First-principles data

Task: estimate the r²SCAN result for LaMgAgAl in F-43m, #216.
Answer: shear modulus 24.5 GPa, Young's modulus 64.4 GPa, Poisson ratio 0.31, density 5.30 g/cm³, hydrostatic bulk modulus 58.0 GPa and universal anisotropy index 0.33

Q: What does r²SCAN give for Y2FeGe2 in C2/m, #12?
A: The shear modulus is 58.9 GPa, the Young's modulus is 144 GPa, the Poisson ratio is 0.23, the density is 6.17 g/cm³, the hydrostatic bulk modulus is 87.9 GPa and the universal anisotropy index is 0.17.

Q: What does r²SCAN give for BiNi9TeS8 in P4/mmm, #123?
A: The shear modulus is 50.4 GPa, the Young's modulus is 128 GPa, the Poisson ratio is 0.28, the density is 6.50 g/cm³, the hydrostatic bulk modulus is 94.0 GPa and the universal anisotropy index is 0.11.
In the lab, BiNi9TeS8 (tellurohauchecornite, P4/mmm) shows a density of 6.5 g/cm³ (calculated from X-ray cell).

Task: estimate the r²SCAN result for Rh7Te in Fm-3m, #225.
Answer: shear modulus 119 GPa, Young's modulus 307 GPa, Poisson ratio 0.29, density 12.2 g/cm³, hydrostatic bulk modulus 249 GPa and universal anisotropy index 0.25

Task: estimate the r2SCAN+U result for LiMnFeF6 in P321, #150.
Answer: shear modulus 30.2 GPa, Young's modulus 79.3 GPa, Poisson ratio 0.31, density 3.72 g/cm³, hydrostatic bulk modulus 69.9 GPa and universal anisotropy index 0.48

Task: estimate the r2SCAN+rVV10 result for GaPSe3S in P1, #1.
Answer: shear modulus 17.4 GPa, Young's modulus 42.8 GPa, Poisson ratio 0.23, density 4.11 g/cm³, hydrostatic bulk modulus 25.1 GPa and universal anisotropy index 2.7

Task: estimate the r2SCAN+rVV10 result for CuC3N3H4Br in P-1, #2.
Answer: shear modulus 8.9 GPa, Young's modulus 23.8 GPa, Poisson ratio 0.34, density 2.66 g/cm³, hydrostatic bulk modulus 19.2 GPa and universal anisotropy index 11

Q: What does r²SCAN give for Y6GeAs2S3 in C2/m?
A: The shear modulus is 57.4 GPa, the Young's modulus is 140 GPa, the Poisson ratio is 0.22, the density is 5.09 g/cm³, the hydrostatic bulk modulus is 84.3 GPa and the universal anisotropy index is 0.51.

Q: What does r2SCAN+rVV10 give for CsMnSb in P4/nmm, #129?
A: The shear modulus is 14.1 GPa, the Young's modulus is 35.0 GPa, the Poisson ratio is 0.24, the density is 5.16 g/cm³, the hydrostatic bulk modulus is 22.2 GPa and the universal anisotropy index is 1.0.

Task: estimate the r²SCAN result for V4AlC2P in P-6m2, #187.
Answer: shear modulus 148 GPa, Young's modulus 357 GPa, Poisson ratio 0.20, density 5.18 g/cm³, hydrostatic bulk modulus 201 GPa and universal anisotropy index 0.21

Q: What does r²SCAN give for Hf2CrPt in P4/mmm, #123?
A: The shear modulus is 66.7 GPa, the Young's modulus is 176 GPa, the Poisson ratio is 0.32, the density is 14.5 g/cm³, the hydrostatic bulk modulus is 163 GPa and the universal anisotropy index is 0.11.

Q: What does r2SCAN+rVV10 give for Na4GeSe4·14H2O in C2, #5?
A: The shear modulus is 8.8 GPa, the Young's modulus is 23.4 GPa, the Poisson ratio is 0.33, the density is 2.29 g/cm³, the hydrostatic bulk modulus is 22.8 GPa and the universal anisotropy index is 0.13.
In the lab, Na4GeSe4(H2O)14 (monoclinic) shows a density of 2.15 g/cm³ (directly measured).

Task: estimate the r²SCAN result for Pt2CuB2 in I4/mmm.
Answer: shear modulus 75.2 GPa, Young's modulus 202 GPa, Poisson ratio 0.34, density 13.7 g/cm³, hydrostatic bulk modulus 210 GPa and universal anisotropy index 0.19

Q: What does r²SCAN give for Y3RuGa3Ge2 in P-62m, #189?
A: The shear modulus is 61.3 GPa, the Young's modulus is 151 GPa, the Poisson ratio is 0.23, the density is 6.76 g/cm³, the hydrostatic bulk modulus is 91.3 GPa and the universal anisotropy index is 0.39.

Q: What does r²SCAN give for Sr3Ca2(PO4)3F in P1, #1?
A: The shear modulus is 45.0 GPa, the Young's modulus is 115 GPa, the Poisson ratio is 0.27, the density is 3.80 g/cm³, the hydrostatic bulk modulus is 83.9 GPa and the universal anisotropy index is 0.06.

Q: What does r²SCAN give for Ba3Au2In in P4/mmm, #123?
A: The shear modulus is 14.9 GPa, the Young's modulus is 38.6 GPa, the Poisson ratio is 0.30, the density is 7.51 g/cm³, the hydrostatic bulk modulus is 31.4 GPa and the universal anisotropy index is 0.08.

Task: estimate the r²SCAN result for PtCu3 in Pm-3m, #221.
Answer: shear modulus 61.1 GPa, Young's modulus 166 GPa, Poisson ratio 0.36, density 12.8 g/cm³, hydrostatic bulk modulus 190 GPa and universal anisotropy index 1.2

Q: What does r2SCAN+rVV10 give for La6C2N in C2/m, #12?
A: The shear modulus is 11.7 GPa, the Young's modulus is 31.8 GPa, the Poisson ratio is 0.36, the density is 5.96 g/cm³, the hydrostatic bulk modulus is 35.5 GPa and the universal anisotropy index is 17.

Task: estimate the r²SCAN result for NiGaCr4S8 in F-43m.
Answer: shear modulus 49.5 GPa, Young's modulus 126 GPa, Poisson ratio 0.27, density 4.07 g/cm³, hydrostatic bulk modulus 93.4 GPa and universal anisotropy index 0.01

Q: What does r2SCAN+rVV10 give for SrCa3Ni2 in C2/m, #12?
A: The shear modulus is 13.5 GPa, the Young's modulus is 33.4 GPa, the Poisson ratio is 0.24, the density is 2.96 g/cm³, the hydrostatic bulk modulus is 20.8 GPa and the universal anisotropy index is 0.74.

Q: What does r2SCAN+rVV10 give for La4Ir2Se in R-3m?
A: The shear modulus is 22.1 GPa, the Young's modulus is 57.0 GPa, the Poisson ratio is 0.29, the density is 8.07 g/cm³, the hydrostatic bulk modulus is 42.3 GPa and the universal anisotropy index is 1.1.

Task: estimate the r²SCAN result for tungsten trioxide in P4/nmm, #129.
Answer: shear modulus 97.7 GPa, Young's modulus 245 GPa, Poisson ratio 0.25, density 6.90 g/cm³, hydrostatic bulk modulus 149 GPa and universal anisotropy index 2.4
Measurements on WO3 (P21/c) find a density of 7.16 g/cm³ (specific gravity) and a bulk modulus of 27 GPa.

Task: estimate the r²SCAN result for Mg4GaSn3 in P4/mmm, #123.
Answer: shear modulus 13.2 GPa, Young's modulus 36.4 GPa, Poisson ratio 0.38, density 4.87 g/cm³, hydrostatic bulk modulus 51.2 GPa and universal anisotropy index 0.75

Q: What does r²SCAN give for BaGe2F6 in C2/c?
A: The shear modulus is 12.0 GPa, the Young's modulus is 31.1 GPa, the Poisson ratio is 0.30, the density is 4.12 g/cm³, the hydrostatic bulk modulus is 24.2 GPa and the universal anisotropy index is 3.0.